Simulation summary

Mo(110)-(2×1) with 0.5 ML of O in threefold hollow sites, I atom (bonded to C, and to 2 Mo of the surface) of intact adsorbed EtI, coverage 0.89 × 10¹⁴ cm⁻² by r²SCAN on r²SCAN+rVV10 geometries → Bader charge of I (ground state) 0.05 e, Bader charge of I (with the core hole, counting its charge) 0.28 e, adsorbate's gain of Bader electrons with the core hole (which overstates the charge transfer) 0.71
F(ads) as an atomic adsorbate on Al-terminated Al$_3$Ta(110) by RPBE//rev-vdW-DF2 (remark: the same calculation in rev-vdW-DF2 missed its lab check) → adsorption energy (negative if bound) -5.12 eV, formation energy (against HF(g) and H2(g)) -1.44 eV
the reaction Ni(CO)4* → Ni(CO)3* + CO* on Al/Ni-terminated NiAl(110) precovered with 22.4 Ni per nm², 0.94 nm² cell by r²SCAN+rVV10//rev-vdW-DF2 (remark: the same calculation in rev-vdW-DF2 missed its lab check on clean surfaces' barriers; may include the slab's own magnetism) → energy of the transition state relative to the gas-phase reactant -2.96 eV
GaN [P6$_3$mc], Ga-site Fe at a c-type TSD, b = [0001], line direction [0001], lowest-energy core found, one defect every 10.4 Å along the line by r²SCAN (remark: not checked against measurements; an electronic state is unsure) → transition level above the bulk valence band (+1/0, at the core) 1.35 eV, transition level above the bulk valence band (0/-1, at the core) 1.94 eV, transition level above the bulk valence band (+1/0, in the bulk) 0.01 eV
Pca2₁ HfO$_2$ with 12.5% La on cation sites, compensated by vacancies on 3.12% of O sites, (111) film, in-plane biaxial strain 0%, a single quasi-random Hf$_{28}$La$_4$O$_{62}$ configuration by r²SCAN+rVV10 → mean Bader charge of La 2.15 e, mean Bader charge of Hf 2.72 e, mean Bader charge of O -1.37 e
GaAs (space group F-43m) doped with C to 1.4×10²¹ cm⁻³ (6.25% substitution of As), without spin-orbit coupling, periodic arrangement of neutral dopant atoms, undoped bulk r2SCAN cell dimensions by TASK on r²SCAN geometries (remark: not checked against measurements) → Fermi level below the valence band edge (undoped host with as many holes in rigid bands) 0.364 eV, density of states at the Fermi level (undoped host with as many holes in rigid bands) 6.1e+21 per eV per cm³
clean W(110), reaction [C2H5S]* + MoCl5 → Cl* + [C2H5S]MoCl4 at a full inhibitor layer of ethanethiol (bound by EtSH → C2H5S* + ½ H2; 6.1 per nm²), 1.48 nm² of surface per supercell by r²SCAN+rVV10 (remark: not checked against measurements; the adsorbed precursor is ionized, so this holds only at about one per cell) → activation barrier (from the adsorbed state) 1.82 eV
isolated neutral Br–Sn atom pair, lowest electronic state found, unrestricted calculation by scalar-relativistic r²SCAN → expectation value of S² (0.3 Å apart) 3.75, expectation value of S² (0.35 Å apart) 0.76, expectation value of S² (0.4 Å apart) 0.75, expectation value of S² (0.45 Å apart) 1.75, expectation value of S² (0.5 Å apart) 3.84, expectation value of S² (0.6 Å apart) 0.75
Rh [Fm$\bar{3}$m], self-supporting film (orientation (110), thickness 1.75 nm), 13-layer slab by r²SCAN (remark: magnetic here, unlike the bulk, perhaps spuriously; functionals differ widely on its moments) → density of states at the Fermi level 1.22 states/(eV atom)
loss of one H atom from adsorbed CH$_2$OH to the surface, forming CHOH* and H*, on Si-terminated Mo$_3$Si(110) by r²SCAN+rVV10//rev-vdW-DF2 (remark: not checked against measurements) → reaction energy (each species adsorbed separately) 0.56 eV
amorphous In-Ga-Zn oxide (In:Ga:Zn = 1:1:4), Zn atom (neighbours O at 1.92, 1.93, 2.02 and 2.04 Å; nearest metal Ga at 2.88 Å; 2.36 Å from the defect) at interstitial H (charge 0; as H on metal; nearest metals Zn at 1.8 Å, Zn at 2.1 Å, Ga at 2.4 Å, Zn at 2.4 Å and Zn at 2.9 Å) by r²SCAN (remark: a learned potential made the glass; the isotropic part lacks core polarization; this form is never the stable one in HSE06) → isotropic ⁶⁷Zn hyperfine coupling -10.8 MHz, principal ⁶⁷Zn hyperfine value (smallest in size) -10.2 MHz, principal ⁶⁷Zn hyperfine value (middle in size) -10.6 MHz, principal ⁶⁷Zn hyperfine value (largest in size) -11.6 MHz
pristine (101) facet of anatase TiO$_2$, etch step *Ti + *OH + HF(g) → *Ti-F + H2O(g) (HF turning OH into H2O; once the site has reacted with 1 HF), periodic surface cell, 1.16 nm² in area by r²SCAN+rVV10 (remark: not checked against measurements; the barrier may be largely the molecule's release from another site) → activation barrier (from the adsorbed state) 0.38 eV, transition-state energy (relative to the separated reactants) -0.46 eV, reverse barrier (from the adsorbed products) 0.55 eV
C2 adsorbed on N/Ti-terminated TiN(100) by rev-vdW-DF2 (remark: this method missed its lab check) → formation energy (against CH4(g) and H2(g)) 5.39 eV
solution equilibrium [Cr(H$_2$O)$_6$]^3+ + C$_2$H$_8$N$_2$ <=> [Cr(C$_2$H$_8$N$_2$)(H$_2$O)$_4$]^3+ + 2 H$_2$O with water as the solvent, ligand, in any protonation state: ethylenediamine by ωB97M-V/SMD//B3LYP-D4 with 12 explicit outer waters (remark: this method missed its lab check; the method's mean absolute error on like measurements is 1.8 log units; a structure keeps a stray imaginary mode) → log10 of the binding constant at 25 °C 11.1, standard Gibbs energy of reaction at 25 °C -63.2 kJ/mol
Si in place of Hf in a stack of (010) monoclinic HfO$_2$ between (111) Pt electrodes, interface #1, 3.2 Å from the electrode's outermost atomic layer, in the monoclinic phase of HfO$_2$, CN = 7 (O), 9.4×10¹³/cm² by HSE (remark: one site in one model; the defect moves or rebonds away from this site; run without spin; a hybrid's energy for a metal is a doubtful reference; not checked against measurements) → formation energy at the electrode's Fermi level (against Si and hcp Hf) 2.69 eV
the reaction CH3C(C)C(CH2)CH3* → CH3C(C)C(CH)CH3* + H* on Ru(0001) by optB88-vdW//rev-vdW-DF2 (remark: the same calculation in rev-vdW-DF2 missed its lab check) → activation barrier from the adsorbed reactant 0.27 eV